Calculated properties

Formula  Space group  Method  Reuss-averaged bulk modulus at room temperature (PBEsol) [GPa]
Y2PaCH4  R3m  PBEsol, Reuss's bound at 300 K  104
Dy3Hg2CdSn2  Cmcm  PBEsol, Reuss's bound at 300 K  69.7